DFT results

When Mg3AlSc2Cd2 in Immm is calculated with r2SCAN (remark: doubtful: the cell and its end members may not have kept one structure), the energy of mixing from Mg2ScCd and Al2ScCd in the I4/mmm structure is -28.19 meV/atom.